- Co2Y6Zn (Immm, #71): optB88-vdW electronic density of states near the Fermi level (within about 0.4 eV) 1.028 states/eV per atom
- Hf2N4TiZr (P4/mmm, #123), B(N) defect (next to 4 Hf and 2 Zr), 1/16 substitution: HSE06 electronic density of states near the Fermi level (within about 0.4 eV) 0.313 states/eV per atom
- gallium monoxide (Immm, #71): GGA-PBEsol atomic volume 13.4 Å3/atom
- ScSiTe3 (P-31m, #162), 2D form, thickness 1 layer: HSE06+D3 electron affinity 4.50 eV
- AgHfZr (I4mm, #107): LDA (remark: doubtful: it includes the strain energy of another functional's geometry) E_form -0.11 eV/atom
- MgZn2SSe2 (I-4m2), (100) surface, 9.9 Å film: HSE06 calculated min. direct gap 3.182 eV
- CoCuSn2 (P-6m2, #187), (11-20) slab, 8.0 Å slab: HSE06 (remark: doubtful) electron work function 4.59 eV
- Mo3Nb2Ti (P4/mmm, #123), (110) slab, 4.5 Å slab: r²SCAN electron work function 4.50 eV